Computed values

With r²SCAN, we obtain for TiNbMoPd (space group P4mm, tetragonal) a unscreened plasma energy of free electrons of 4.41 eV, a least unscreened plasma energy over polarisations of 4.32 eV, a lowest plasmon of 12.06 eV, a sunlight absorbed by an opaque piece of 38 %, a daylight through a 10 nm film of 11 % and a width of hyperbolic range of 0.00 eV.
Calculations on Ba3Pd8Bi (space group R3m) with r²SCAN yield a unscreened plasma energy of free electrons of 2.02 eV, a least unscreened plasma energy over polarisations of 1.29 eV, a lowest plasmon of 22.99 eV, a sunlight absorbed by an opaque piece of 50 %, a daylight through a 10 nm film of 27 % and a width of hyperbolic range of 0.00 eV.
Calculations on SrAu₉Al₃ (space group C2/m, monoclinic) with r²SCAN yield a unscreened plasma energy of free electrons of 4.98 eV, a least unscreened plasma energy over polarisations of 4.73 eV, a plasmonic quality −ε1/ε2 at 633 nm of 0.99, a sunlight absorbed by an opaque piece of 27 %, a daylight through a 10 nm film of 28 % and a width of hyperbolic range of 0.00 eV.
With r²SCAN, we obtain for HfNiAs (space group Pnma, orthorhombic) a unscreened plasma energy of free electrons of 2.87 eV, a least unscreened plasma energy over polarisations of 2.50 eV, a lowest plasmon of 20.28 eV, a sunlight absorbed by an opaque piece of 49 %, a daylight through a 10 nm film of 25 % and a width of hyperbolic range of 0.00 eV.
With r2SCAN+rVV10, we obtain for La₂CoGaBi (space group P4/mmm, tetragonal) a unscreened plasma energy of free electrons of 3.71 eV, a least unscreened plasma energy over polarisations of 3.42 eV, a lowest plasmon of 13.12 eV, a sunlight absorbed by an opaque piece of 49 %, a daylight through a 10 nm film of 24 % and a width of hyperbolic range of 0.00 eV.
Calculations on BaRhAuSb₂ (space group P4/nmm, tetragonal) with r2SCAN+rVV10 yield a unscreened plasma energy of free electrons of 4.62 eV, a least unscreened plasma energy over polarisations of 3.47 eV, a lowest plasmon of 12.24 eV, a plasmonic quality −ε1/ε2 at 633 nm of 0.13, a sunlight absorbed by an opaque piece of 45 % and a daylight through a 10 nm film of 40 %.
Calculations on Ni2GaGe2 (space group Pmmn) with r²SCAN yield a unscreened plasma energy of free electrons of 5.07 eV, a least unscreened plasma energy over polarisations of 3.78 eV, a lowest plasmon of 18.01 eV, a plasmonic quality −ε1/ε2 at 633 nm of 0.13, a sunlight absorbed by an opaque piece of 38 % and a daylight through a 10 nm film of 20 %.
Calculations on ErPd₃S₄ (space group Pm3̄n, cubic) with r²SCAN yield a unscreened plasma energy of free electrons of 2.55 eV, a lowest plasmon of 19.73 eV, a sunlight absorbed by an opaque piece of 62 %, a daylight through a 10 nm film of 34 % and a mean interband ε2 from 800 to 2500 nm of 7.4.
Calculations on Mg₃Al₄Ge₂ (space group P6̄2m, hexagonal) with r²SCAN yield a unscreened plasma energy of free electrons of 5.73 eV, a least unscreened plasma energy over polarisations of 5.06 eV, a lowest plasmon of 14.97 eV, a plasmonic quality −ε1/ε2 at 633 nm of 0.09, a sunlight absorbed by an opaque piece of 33 % and a daylight through a 10 nm film of 10 %.
Calculations on ScMoB₄ (space group P6/mmm, hexagonal) with r²SCAN yield a unscreened plasma energy of free electrons of 5.71 eV, a least unscreened plasma energy over polarisations of 4.89 eV, a lowest plasmon of 22.15 eV, a sunlight absorbed by an opaque piece of 40 %, a daylight through a 10 nm film of 20 % and a width of hyperbolic range of 0.00 eV.
Calculations on Y₄RuIn (space group F4̄3m, cubic) with r²SCAN yield a unscreened plasma energy of free electrons of 1.33 eV, a lowest plasmon of 12.10 eV, a sunlight absorbed by an opaque piece of 43 %, a daylight through a 10 nm film of 21 % and a mean interband ε2 from 800 to 2500 nm of 38.
Calculations on Ca₄Pd₃Pt (space group P4/mmm, tetragonal) with r²SCAN yield a unscreened plasma energy of free electrons of 3.76 eV, a least unscreened plasma energy over polarisations of 3.70 eV, a lowest plasmon of 9.99 eV, a plasmonic quality −ε1/ε2 at 633 nm of 1.2, a sunlight absorbed by an opaque piece of 31 % and a daylight through a 10 nm film of 44 %.
With r²SCAN, we obtain for YMg2Cu4 (space group I4/mmm) a unscreened plasma energy of free electrons of 5.65 eV, a least unscreened plasma energy over polarisations of 5.55 eV, a lowest plasmon of 12.19 eV, a plasmonic quality −ε1/ε2 at 633 nm of 1.1, a sunlight absorbed by an opaque piece of 30 % and a daylight through a 10 nm film of 35 %.
Calculations on Ta2V3B6 (space group Cmmm) with r²SCAN yield a unscreened plasma energy of free electrons of 4.22 eV, a least unscreened plasma energy over polarisations of 3.82 eV, a sunlight absorbed by an opaque piece of 42 %, a daylight through a 10 nm film of 23 % and a mean interband ε2 from 800 to 2500 nm of 37.
Calculations on Hf4CuN2 (space group Cmcm) with r²SCAN yield a unscreened plasma energy of free electrons of 3.41 eV, a least unscreened plasma energy over polarisations of 2.55 eV, a lowest plasmon of 16.51 eV, a sunlight absorbed by an opaque piece of 49 %, a daylight through a 10 nm film of 30 % and a width of hyperbolic range of 0.00 eV.
With r²SCAN, we obtain for Hf2Zr3Al (space group Pmc21) a unscreened plasma energy of free electrons of 2.30 eV, a least unscreened plasma energy over polarisations of 2.06 eV, a lowest plasmon of 16.31 eV, a plasmonic quality −ε1/ε2 at 633 nm of 0.02, a sunlight absorbed by an opaque piece of 39 % and a daylight through a 10 nm film of 17 %.